Computed values

Q: What does rev-vdW-DF2 give for the elementary step cyclo[CCCH<sub>2</sub>CHCCHCH<sub>2</sub>CH]* + O* -> cyclo[CCCHCH<sub>2</sub>CHCCHCH]* + OH* on the Pt(111) surface?
A: The stretched C-H bond length in the TS geometry (bond breaking) is 1.41 Å, the TS H···O distance (bond formation) is 1.23 Å, the imaginary frequency of the transition state (magnitude, rigid slab) is 1497 cm⁻¹, the Bader charge on the adsorbate in the transition state (net) is -0.66 e and the ZPE difference between transition state and initial state is -0.17 eV.

Q: What does rev-vdW-DF2 give for the reaction Co(iPr-amd)2* → Co(CH3CH(CH2)NC(CH3)NCH(CH3)CH3)(iPr-amd)* + H* on Co/Si-terminated CoSi(100) precovered with 20.5 Co per nm² (1.56 nm² cell, iPr-amd: N,N'-diisopropylacetamidinate)?
A: The stretched C-H bond length in the TS geometry (bond breaking) is 1.58 Å, the imaginary frequency of the transition state (magnitude, rigid slab) is 826 cm⁻¹, the Bader charge on the adsorbate in the transition state (net) is -0.78 e and the ZPE difference between transition state and initial state is -0.16 eV.

Task: estimate the rev-vdW-DF2 result for the reaction Ni(CH2CHCH2)(Cp)* → Ni(CH2CCH2)(Cp)* + H* on Ni-terminated δ-Ni2Si(100) (axes b < a < c) precovered with 2.9 N(CH3)2 per nm² (1.05 nm² cell) (remark: the layer rearranges into a higher form than its reference, and a lower one may exist).
Answer: stretched C-H bond length in the TS geometry (bond breaking) 1.83 Å, imaginary frequency of the transition state (magnitude, rigid slab) 505 cm⁻¹, Bader charge on the adsorbate in the transition state (net) -0.65 e and ZPE difference between transition state and initial state -0.19 eV

Task: estimate the rev-vdW-DF2 result for the reaction Mo(C6H6)(CO)3* → Mo(cyclo[CCHCHCHCHCH])(CO)3* + H* on Mo(110) precovered with 1.7 C6H6 per nm² (1.75 nm² cell) (remark: the barrier may be too high, as the path starts above the reactants' lowest state).
Answer: stretched C-H bond length in the TS geometry (bond breaking) 1.36 Å, imaginary frequency of the transition state (magnitude, rigid slab) 650 cm⁻¹, Bader charge on the adsorbate in the transition state (net) -2.45 e and ZPE difference between transition state and initial state -0.17 eV

Task: estimate the rev-vdW-DF2 result for the reaction CH3C(CH3)N* → CH3C(CH2)N* + H* on Al/Cu-terminated η2-CuAl(001) (axes b < c < a).
Answer: stretched C-H bond length in the TS geometry (bond breaking) 1.82 Å, imaginary frequency of the transition state (magnitude, rigid slab) 454 cm⁻¹, Bader charge on the adsorbate in the transition state (net) -1.69 e and ZPE difference between transition state and initial state -0.18 eV

Q: What does rev-vdW-DF2 give for the reaction Ru(C6H6)(chd)* → Ru(cyclo[CCHCHCHCHCH])(chd)* + H* on Ru(10-15) precovered with 11.8 H per nm² (1.69 nm² cell, chd: 1,3-cyclohexadiene)?
A: The stretched C-H bond length in the TS geometry (bond breaking) is 1.69 Å, the imaginary frequency of the transition state (magnitude, rigid slab) is 787 cm⁻¹, the Bader charge on the adsorbate in the transition state (net) is -0.39 e and the ZPE difference between transition state and initial state is -0.20 eV.

Q: What does rev-vdW-DF2 give for the reaction cyclo[C(CH2)CHCHCHCH]* → cyclo[C(CH)CHCHCHCH]* + H* on Si-terminated HfSi(210) (axes b < c < a)?
A: The stretched C-H bond length in the TS geometry (bond breaking) is 1.60 Å, the imaginary frequency of the transition state (magnitude, rigid slab) is 1163 cm⁻¹, the Bader charge on the adsorbate in the transition state (net) is -1.60 e and the ZPE difference between transition state and initial state is -0.17 eV.

Q: What does rev-vdW-DF2 give for the reaction CHCCHCHCC* + O* → CCCHCHCC* + OH* on Rh(100)?
A: The stretched C-H bond length in the TS geometry (bond breaking) is 1.36 Å, the TS H···O distance (bond formation) is 1.30 Å, the imaginary frequency of the transition state (magnitude, rigid slab) is 1563 cm⁻¹, the Bader charge on the adsorbate in the transition state (net) is -1.43 e and the ZPE difference between transition state and initial state is -0.11 eV.